Computed values

| Crystal | Space group | System | Theory | Remark | Result |
|---|---|---|---|---|---|
| monoclinic HfO<sub>2</sub> | - | interstitial oxygen adjacent to substitutional titanium on the hafnium site, charge +1, spin 1/2, about C1 symmetry, nucleus: Ti with 7 O at 1.88 to 2.28 Å, part of the defect, 2.96 Å from the atom with the most spin | r2SCAN on HSE06 geometries | not checked against measurements | C<sub>Q</sub>(⁴⁷Ti) 10.7 MHz |
| gaseous InCl2(NH2) | - | name: amidodichloroindium | G0W0@ωB97X-D3(BJ)//ωB97X-D3(BJ) | not checked against measurements | binding energy of the occupied level numbered 2 from the HOMO, degenerate sets counted once 11.7 eV; binding energy of the occupied level numbered 3 from the HOMO, degenerate sets counted once 11.7 eV; binding energy of the occupied level numbered 4 from the HOMO, degenerate sets counted once 12.2 eV; binding energy of the occupied level numbered 5 from the HOMO, degenerate sets counted once 12.6 eV; binding energy of the occupied level numbered 6 from the HOMO, degenerate sets counted once 13.2 eV; binding energy of the occupied level numbered 7 from the HOMO, degenerate sets counted once 15.3 eV |
| α-cristobalite SiO2(101) with 4.9 single silanols per nm² | - | band of the symmetric C-H stretch of CH3 bonded to O (one mode per cell) at the reacting site after the step O-HfCl3* + MeOH → O-HfCl2(OMe)* + HCl (earlier: HfCl4 binds at O-H and loses Cl as HCl), 1.6 nm² cell | r2SCAN+rVV10 | such values missed their lab check in r2SCAN+rVV10; the product may have lower forms | harmonic normal-mode frequency 3003 cm-1; anharmonic wavenumber estimated from a Morse potential 2875 cm-1; harmonic vibrational frequency upon H-to-D isotopic substitution 2149 cm-1 |
| CH<sub>3</sub>CH<sub>2</sub>OH(a) → CH<sub>3</sub>CHOH(a) + H(a) on Ru(0001) precovered with 1.3 1,5-COD/nm² | - | 1.59 nm² cell, cod: 1,5-cyclooctadiene | RPBE//rev-vdW-DF2 | it binds differently on the clean surface; the clean surface's cell may differ in width | coverage-induced shift of the transition-state energy from its clean-surface value, both relative to the gas phase 0.31 eV |
| freestanding Hf<sub>0.5</sub>Zr<sub>0.5</sub>O<sub>2</sub> membrane with (100) faces and 6 cation layers, derived from the polar oIII polymorph (Pca2_1) | - | polar axis c, Hf and Zr in alternating planes, 1×2 cell, bare, doped with 1 Ca for Hf and 1 O vacancy per 51 Å² cell, dopants in the second cation layer at the face with the lower vacuum level before doping | r2SCAN+rVV10 | not checked against measurements; includes a move of the O vacancy to the surface | mean doping-induced bond-vector change in cation layer 1 from the face with the higher pre-doping vacuum level 0.01 Å; mean doping-induced bond-vector change in cation layer 2 from the face with the higher pre-doping vacuum level 0.02 Å; mean doping-induced bond-vector change in cation layer 3 from the face with the higher pre-doping vacuum level 0.03 Å; mean doping-induced bond-vector change in cation layer 4 from the face with the higher pre-doping vacuum level 0.18 Å; mean doping-induced bond-vector change in cation layer 5 from the face with the higher pre-doping vacuum level 0.42 Å; mean doping-induced bond-vector change in cation layer 6 from the face with the higher pre-doping vacuum level 0.58 Å |
| cristobalite-like GeSe<sub>2</sub> | I-42d | gold interstitial | r2SCAN+rVV10 | - | Q<sub>Bader</sub>(Au), q = +1 0.04 e |
| amorphous In-Ga-Zn-O (In:Ga:Zn = 2:3:1) | - | H atom (neighbours Ga at 1.58 Å (which has 4 O); nearest O at 2.49 and 2.52 Å; H at 2.03 Å) at an O vacancy holding two H (charge 0; as two H on metals; the missing O was bonded to 1 In, 2 Ga and 1 Zn; nearest metals Ga at 2.0 Å, Ga at 2.2 Å, In at 2.3 Å, Zn at 2.8 Å and Ga at 3.4 Å) | HSE06 on r2SCAN geometries | such values missed their lab check, which had only other elements; a learned potential made the glass | ²H C_Q 0.073 MHz; asymmetry η<sub>Q</sub> of the quadrupole coupling tensor 0.03 |
| extra In atom at an interstitial site near the amorphous Al<sub>2</sub>O<sub>3</sub>/amorphous InGaZn<sub>4</sub>O<sub>7</sub> interface | - | 4.5 Å into the amorphous Al2O3 from interface 2, bonded to 6 O at charge +3, bonded to 1 Al + 1 O at charge +1 | TASK | one site in one model; shallow levels aren't counted | stable charge state q for any E<sub>F</sub> in the a-InGaZn<sub>4</sub>O<sub>7</sub> gap 3 e |